First-principles data

NH2NH(ads) → NH2N(ads) + H(ads) on the Rh(100) surface
functional: r2SCAN+rVV10//rev-vdW-DF2
remark: the same calculation in rev-vdW-DF2 missed its lab check
intrinsic activation energy of the surface step, from the adsorbed reactant: 1.15 eV

reaction Ni(EtCp)2* → Ni(EtCp)* + (EtCp)* on Al-terminated Ni2Al3(10-11)
functional: rev-vdW-DF2
remark: this method missed its lab check; DFT didn't follow the whole path; the saddle is mainly another motion than the bond's breaking
intrinsic activation energy of the surface step, from the adsorbed reactant: 0.87 eV
transition-state energy referenced to the vapour-phase reactant: -1.22 eV

reaction NiCp(NO)* → Ni(Cp)* + NO* on Ni/Si-terminated NiSi(111) precovered with 2.6 N(CH3)2 per nm², 1.16 nm² cell
functional: r2SCAN+rVV10//rev-vdW-DF2
remark: the same calculation in rev-vdW-DF2 missed its lab check on clean surfaces' barriers; the layer rearranges into a higher form than its reference, and a lower one may exist; an adsorbed state may be short-lived
intrinsic activation energy of the surface step, from the adsorbed reactant: 0.76 eV

Co(CO)3(NO)* → Co(CO)2(NO)* + CO* on the Co/Si-terminated CoSi(100) surface with 20.5 preadsorbed Co atoms/nm², 1.17 nm² cell
functional: rev-vdW-DF2
remark: this method missed its lab check on clean surfaces' barriers; an adsorbed state may be short-lived; it may split as it lands
intrinsic activation energy of the surface step, from the adsorbed reactant: 0.08 eV

the reaction Hf(NH3)Cp2* → Hf(NH2)Cp2* + H* on Hf/N-terminated HfN(100)
functional: RPBE//rev-vdW-DF2
remark: the barrier may be far too high, as the path may not begin at the reactant's lowest pose; DFT didn't follow the whole path
intrinsic activation energy of the surface step, from the adsorbed reactant: 1.18 eV

Ir(CH2CHCH2)3(a) → Ir(CH2CHCH2)2(a) + CH2CHCH2(a) on Ir(111) precovered with 3.7 × 10¹⁴ NH/cm², 1.61 nm² cell
functional: optB88-vdW//rev-vdW-DF2
remark: the same calculation in rev-vdW-DF2 missed its lab check on clean surfaces' barriers; the layer rearranges into a lower form than its reference; counts from the reactant's rearranged layer; the top may be too high, as its layer is in a higher form than the reactant's; the search may have missed a lower arrangement of the layer; DFT didn't follow the whole path; the saddle is mainly another motion than the bond's breaking
intrinsic activation energy of the surface step, from the adsorbed reactant: 0.83 eV

the reaction NiCl2* → NiCl* + Cl* on Si-terminated NiSi2(111) precovered with 8.7 Cl per nm², 1.15 nm² cell
functional: rev-vdW-DF2
remark: this method missed its lab check on clean surfaces' barriers; the surface itself rearranges; the saddle has no imaginary mode on a rigid slab
intrinsic activation energy of the surface step, from the adsorbed reactant: 0.54 eV

dissociation of adsorbed CH3CH2OH into adsorbed CH2CH2OH and H on Mo(110) with 1.7 preadsorbed ethylbenzene molecules per nm², 1.75 nm² cell, PhEt: ethylbenzene
functional: r2SCAN+rVV10//rev-vdW-DF2
remark: the same calculation in rev-vdW-DF2 missed its lab check on clean surfaces' barriers; the search may have missed a lower arrangement of the layer
intrinsic activation energy of the surface step, from the adsorbed reactant: 0.69 eV
reverse E_a relative to isolated adsorbed products: 1.29 eV

WOCl4(ads) → WCl4(ads) + O(ads) on WSi2(112) (tetragonal, Si termination, Cl precoverage 6.4 nm⁻²), 1.24 nm² cell
functional: rev-vdW-DF2
remark: this method missed its lab check on clean surfaces' barriers; the surface itself rearranges; the layer has a lower arrangement that the search missed; the saddle has no imaginary mode on a rigid slab; the layer rearranges into a higher form than its reference, and a lower one may exist; may include a further rebuilding of the surface; DFT didn't follow the whole path; the saddle is mainly another motion than the bond's breaking
intrinsic activation energy of the surface step, from the adsorbed reactant: 1.45 eV

the reaction CH3N(CH2)CH2* → CH3N(CH)CH2* + H* on Pt(111)
functional: r2SCAN+rVV10//rev-vdW-DF2
remark: the same calculation in rev-vdW-DF2 missed its lab check
intrinsic activation energy of the surface step, from the adsorbed reactant: 0.92 eV

elementary step Ru(dmbd)(CO)3* → Ru(CH3C(CH)C(CH2)CH3)(CO)3* + H* on CO-precovered Ru(0001) (3.8 CO/nm²), 1.59 nm² cell, dmbd: 2,3-dimethylbutadiene
functional: RPBE//rev-vdW-DF2
remark: a ligand is bound by another atom than usual; an adsorbed state may be short-lived
intrinsic activation energy of the surface step, from the adsorbed reactant: 0.41 eV

Al(N(CH3)2)2Cl* decomposition to Al(N(CH3)2)2* + Cl* on the Al termination of NiAl(100)
functional: r2SCAN+rVV10//rev-vdW-DF2
remark: the same calculation in rev-vdW-DF2 missed its lab check
intrinsic activation energy of the surface step, from the adsorbed reactant: 0.86 eV
transition-state energy referenced to the vapour-phase reactant: -2.96 eV

CH2CCH* fragmentation step giving CH2C* + CH* on a RuAl(110) slab with an Al/Ru mixed termination
functional: rev-vdW-DF2
remark: this method missed its lab check
intrinsic activation energy of the surface step, from the adsorbed reactant: 0.94 eV

the reaction MoO2Br2* → MoO2Br* + Br* on Si-terminated Mo3Si(110) precovered with 14.8 H per nm², 1.35 nm² cell
functional: rev-vdW-DF2
remark: this method missed its lab check on clean surfaces' barriers; the layer rearranges into a higher form than its reference, and a lower one may exist; the barrier may be too high, as the path starts above the reactants' lowest state
intrinsic activation energy of the surface step, from the adsorbed reactant: 1.42 eV

reaction Si(CH3)2(OC(CF3)(CHC(CF3)(O)))* → hfac* + Si(CH3)2* on Cu(111), hfac: hexafluoroacetylacetonate
functional: r2SCAN+rVV10//rev-vdW-DF2
remark: the same calculation in rev-vdW-DF2 missed its lab check
intrinsic activation energy of the surface step, from the adsorbed reactant: 0.83 eV

the reaction Al(C2H5)2Cl* → Al(C2H5)Cl* + C2H5* on Al/Cu-terminated θ-CuAl2(101)
functional: optB88-vdW//rev-vdW-DF2
remark: the same calculation in rev-vdW-DF2 missed its lab check; the saddle is mainly another motion than the bond's breaking
intrinsic activation energy of the surface step, from the adsorbed reactant: 0.45 eV
transition-state energy referenced to the vapour-phase reactant: -1.08 eV